First-principles data

[harmonic transition-state theory on RPBE//rev-vdW-DF2] CH₂OH* → CHOH* + H* on Ru(0001) precovered with 3.9 O/nm², supercell area of 1.02 nm²: log10(k_f/s⁻¹) at 200 °C = 9.2, log10(k_f/s⁻¹) at 300 °C = 9.9, log10(k_f/s⁻¹) at 400 °C = 10.3, common logarithm of the rate constant of the back reaction in s⁻¹ per site, at 300 °C and unit coverages = 7.9
[r2SCAN] amorphous phase of InGaZnO₄ (3 K/ps quench), O atom (bonded to 1 In, 1 Ga and 1 Zn; to 1 In, 1 Ga and 2 Zn without the defect; 2.41 Å from the defect) at an O vacancy holding one H (charge -1; as H on metal; the missing O was bonded to 1 In, 1 Ga and 2 Zn; nearest metals Ga at 1.7 Å, Zn at 1.9 Å, In at 2.4 Å, Zn at 2.5 Å and Ga at 3.5 Å) (remark: such values missed their lab check; a learned potential made the glass; it may ionize in a larger cell; metals trap two of the electrons, and in HSE06 such forms are almost never as stable as charge +1): ¹⁷O quadrupolar coupling constant C_Q = -2.93 MHz, quadrupolar asymmetry = 0.75
[PBEsol] SiO₂(101) (α-cristobalite, 4.9 single silanols/nm²), band of the skeletal bend at CH bonded to two C and Hf (mixed with the bend of CH bonded to two C and Hf; skeletal bend at Hf bonded to five C, two N and O; the higher in wavenumber of 2 such; 2 modes per cell) at the reacting site after the step O-H* + HfCp(NMe2)3 → O-Hf(C5H5)(NMe2)2* + HNMe2, 1.6 nm² surface cell (remark: not checked against measurements; the product may have lower forms): I_IR per cell (E ⊥ surface) = 0.5 km/mol
[HSE06] HfO2 in Pca21, C on O's site next to a vacancy of O, in its lowest form at each charge (remark: not checked against measurements): ΔE_f (q = 0) at a hydrostatic volume change ΔV/V_0 = -1.5% = 89 meV, ΔE_f (q = 0) at a hydrostatic volume change ΔV/V_0 = +1.5% = -91 meV, E_form(ε_biax = -2%) − E_form(ε_biax = 0), (001) plane, q = 0 = -31 meV, E_form(ε_biax = +2%) − E_form(ε_biax = 0), (001) plane, q = 0 = -42 meV, formation energy change ΔE_form of the defect in charge state 0 (uniaxial stress ∥ [100], -1% strain) = -91 meV, formation energy change ΔE_form of the defect in charge state 0 (uniaxial stress ∥ [100], +1% strain) = 79 meV